Formula, Symmetry, Case, lab value, Functional, Remark, Result
Au6Cu2Ga, C2/m, "neutral Cu vacancy, 36-atom cell, from the pure elements", -, r2SCAN meta-GGA, -, E_f 0.2 eV
rhombohedral ordered Sn₁.₅GeSi₀.₅N₄, R3m, "neutral vacancy on the germanium sublattice (6-fold site), vs. pure elements, 56 atoms/cell", -, r2SCAN meta-GGA, -, E_f 5.7 eV
orthorhombic calcium orthostannate, Pbam, "substitutional magnesium impurity at the calcium site, 1-in-8 replacement", -, GGA-PBEsol, -, substitution energy 1.3 eV
monoclinic ordered PdSe₀.₅S₁.₅, P2₁, -, -, AM05, -, computed energy gap between occupied and unoccupied states 0.141 eV
NbW, -, "(111) slab, approximately 7 Å thick, with Mo on the outermost Nb sites", -, AM05, -, computed electronic band gap 0.0 eV
trigonal Li₅AgI₆, P31m, -, -, GGA-PBEsol, -, mean atomic volume 32 Å^3/atom
monoclinic ordered Hg₀.₆Zn₀.₄Te, C2, "(100) surface, 15.0 Å thick", -, HISS, -, computed electronic band gap 1.9 eV
tetragonal LaV₂Si₂C, P4/mmm, "neutral vacancy on the vanadium sublattice, periodic cell with 24 atoms", -, HSE06 hybrid DFT, -, DOS spin polarization near EF -2.90 %; net magnetic moment of the simulation cell (spin only) 5.416 μ_B; maximum local spin moment 0.829 μ_B
Ca6Pt5Ag, Cmmm, -, -, PET-OMat-S (machine-learned potential), -, compression modulus 64 GPa
MnFe5PtNi, Amm2, -, -, r2SCAN meta-GGA, -, a 2.895 Å; cell length b 8.360 Å; c lattice constant 8.267 Å; mass density 9.758 g/cc; average nearest-neighbor distance 2.482 Å; average distance from Ni to its 8 nearest neighbors 2.469 Å
Sc3Zr2N4, R-3m, -, -, GGA-PBEsol, -, heat of formation -1.8 eV per atom
tetragonal Y₄RuNi₃, P4/mmm, "neutral vacancy on the nickel sublattice (site 1 of 2), periodic cell with 32 atoms", -, r2SCAN meta-GGA, -, average nearest-neighbor outward relaxation at the defect site 0.008 Å; largest displacement magnitude among host-lattice atoms 0.067 Å
orthorhombic Y₂Ir₃GaSi₄, C222, "substitutional lead impurity at the silicon site (site 3 of 3), 1-in-12 replacement", -, r²SCAN+rVV10, doubtful: it includes the strain energy of another functional's geometry, substitution energy 1.6 eV
Cs2PaF7, C2/c, -, -, PBEsol0, -, computed widest DOS gap near the Fermi level EF 7.153 eV; computed energy gap between occupied and unoccupied states 7.153 eV
tetragonal K₅AuI₄, I4/mmm, "(001) surface, 17.3 Å thick", -, r2SCAN meta-GGA, -, γ_surf 0.1 J/m^2
orthorhombic TiVO₄, Pmma, "(110) surface, 7.9 Å thick", -, HSE06 hybrid DFT, doubtful, electron affinity 4.2 eV
rhombohedral barium bismuthate, -, -, -, r²SCAN+SOC, -, computed energy gap between occupied and unoccupied states 0.328 eV
tetragonal RaCdSbF, P4/nmm, "neutral vacancy on the fluorine sublattice, vs. pure elements, 32 atoms/cell", -, r2SCAN meta-GGA, -, E_f 6.2 eV
rhombohedral scandium iodide, R3̄, "2D form, 2 monolayers", -, r²SCAN+D3(BJ), -, valence band maximum below the vacuum level 6.5 eV
MoVSe2Te2, P3m1, "Sb substituting for Mo, 1 in 4", -, PBEsol+DMFT, -, maximum PM-phase persistent d-shell moment 0.794 μ_B; maximum equal-time d-shell moment 1.997 μ_B
tetragonal BeZnTe₂, P4̄m2, "neutral hydrogen interstitial, periodic cell with 32 atoms", -, PBEsol+D3(BJ), -, net magnetic moment of the simulation cell (spin only) 1 μ_B; maximum local spin moment 0.259 μ_B
orthorhombic Pt₅In₂Ga, Pbam, -, -, r2SCAN meta-GGA, -, mean atomic volume 16 Å^3/atom
tetragonal TiNb₁₄Al, P4/mmm, -, -, rev-vdW-DF2, -, density of electronic states g(E) within roughly 0.4 eV on either side of the Fermi level 1.216 states/eV per atom
tetragonal CrAl, P4/nmm, -, -, HSEsol, -, density of electronic states g(E) within roughly 0.2 eV on either side of the Fermi level 0.289 states/eV per atom; average Fermi velocity 5.065 10⁵ m/s
NaAgC2, P4/mmm, "(110) surface, 15.8 Å film", -, PBEsol+D3(BJ), -, computed electronic band gap 1.5 eV
YSc2In3N6, Pmm2, "Ge substituting for In (site 1 of 3), 1 in 6", -, HSE06 hybrid DFT, -, computed widest DOS gap near the Fermi level EF 1.495 eV; computed energy gap between occupied and unoccupied states 0.000 eV
DyAl3B4O12, R32, -, -, r2SCAN meta-GGA, -, computed widest DOS gap near the Fermi level EF 1.556 eV; computed energy gap between occupied and unoccupied states 0.000 eV
tetragonal Au₈Ge, I4/mmm, "(110) surface, 6.2 Å thick", -, GGA-PBEsol, doubtful, density of electronic states g(E) within roughly 0.2 eV on either side of the Fermi level 0.391 states/eV per atom
monoclinic ordered Cd₀.₆Zn₀.₄S, Cm, -, -, Stillinger-Weber (force field), -, mean atomic volume 23 Å^3/atom
hexagonal SrRu₂O₆, P6₃/mcm, -, -, MACE-MPA-0 (machine-learned potential), -, heat of formation -1.6 eV per atom
InAl3As3Sb, R3m, -, -, PET-OMAD-S (machine-learned potential), -, elastic stiffness constant C44 25.66 GPa; Poisson's ratio (Voigt–Reuss–Hill average) 0.287; empirically estimated Vickers hardness 4.346 GPa; vL (polycrystal) 4.694 km/s; aggregate shear-wave velocity VS 2.564 km/s; Debye temperature from elastic wave velocities 288.4 K
body-centered cubic tungsten, -, -, "shear modulus = 160 GPa (298 K, annealed), Young's modulus = 410 GPa (wire), C11 = 522.39 GPa (cubic, single crystal, 297 K), C12 = 198 GPa (bcc), C44 = 151.4 GPa (bcc, single crystal, 298 K)", GGA-PBEsol, -, density of electronic states g(E) within roughly 0.4 eV on either side of the Fermi level 0.481 states/eV per atom; arithmetic mean of the Voigt and Reuss shear moduli 156.4 GPa; Young's modulus E in the Hill approximation 404.3 GPa; elastic stiffness constant C11 546.7 GPa; elastic stiffness constant C12 213.0 GPa; elastic stiffness constant C44 149.9 GPa